When C15 lanthanum dialuminide is calculated with mBEEF, the DOS within ~0.2 eV of EF is 0.572 states/eV per atom.
When tetragonal ordered RhIn0.25Al0.75 (P4/mmm) (-1% equibiaxial strain in (001)) is calculated with LDA, the DOS within ~0.2 eV of EF is 0.315 states/eV per atom.
We ran PBEsol on CaFe3O4 (Pm-3m) (spins up-up-down) and found that its DOS within ~0.2 eV of EF is 1.279 states/eV per atom, its electron spin polarization in an energy window around EF is -10.89 %, its largest local spin magnetic moment μ_spin is 3.382 Bohr magnetons and its ΔE vs. the FM-start solution is 168.8 meV per Fe atom.
When monoclinic SrCa2YTe4 (P2/m) is calculated with r2SCAN+SOC, the DOS within ~0.2 eV of EF is 0.305 states/eV per atom.
We ran HSE06 on tetragonal Y2ZrO2 (I4/mmm) and found that its DOS within ~0.2 eV of EF is 0.608 states/eV per atom.
We ran HSE06 on trigonal Re2MoSe4Te2 (P3m1) and found that its DOS within ~0.2 eV of EF is 0.364 states/eV per atom.
When monoclinic ordered Zr0.5Ti0.5S0.5Se1.5 (Pm) (+0.5% [001] uniaxial strain) is calculated with OFR2, the DOS within ~0.2 eV of EF is 0.076 states/eV per atom.
We ran r2SCAN-L on rhombohedral MnIn2SnO6 (R3) and found that its DOS within ~0.2 eV of EF is 0.205 states/eV per atom, its electron spin polarization in an energy window around EF is 97.77 % and its largest local spin magnetic moment μ_spin is 4.498 Bohr magnetons.
When tetragonal LaCoSn6 (P4/mmm) is calculated with optB86b-vdW, the DOS within ~0.2 eV of EF is 0.794 states/eV per atom.
We ran LDA on trigonal Pd2Zn3 (P-3m1) (+2% equibiaxial strain in (0001)) and found that its DOS within ~0.2 eV of EF is 0.366 states/eV per atom, its E_strain is 8.598 meV/atom and its average in-plane stress (tensile positive) is 4.629 GPa.
We ran OFR2 on Au4In3Sb3 (P3m1) (-2% biaxial strain in the (0001) plane) and found that its DOS within ~0.2 eV of EF is 0.375 states/eV per atom.
When WP (I41md) is calculated with HISS+SOC, the DOS within ~0.2 eV of EF is 0.389 states/eV per atom and the mean Fermi velocity ⟨vF⟩ is 5.972 10⁵ m/s.
We ran HSE06 on orthorhombic Fe4Pt3Pd (Pmmm) and found that its DOS within ~0.2 eV of EF is 0.244 states/eV per atom, its electron spin polarization in an energy window around EF is -30.10 %, its polycrystalline shear modulus in the Voigt-Reuss-Hill approximation is 76.84 GPa, its Young's modulus (Voigt–Reuss–Hill average) is 202.7 GPa, its largest local spin magnetic moment μ_spin is 3.619 Bohr magnetons and its Poisson's ratio (Hill) is 0.319.
When tetragonal Cs3O4F (I4/mmm) is calculated with v2-sregTM, the DOS within ~0.2 eV of EF is 1.589 states/eV per atom.
We ran SG4 on tetragonal ordered LaAs0.8Sb0.2 (I4/mmm) (-0.75% equibiaxial strain in (001)) and found that its DOS within ~0.2 eV of EF is 0.113 states/eV per atom, its E_strain is 2.015 meV/atom and its average in-plane stress (tensile positive) is -1.419 GPa.
We ran r2SCAN on tetragonal cobalt monoboride (I4_1/amd) (-0.5% equibiaxial strain in (001)) (remark: doubtful: the average over energy may be far from the value at the Fermi level itself, and can even change the other way) and found that its DOS within ~0.2 eV of EF is 0.631 states/eV per atom.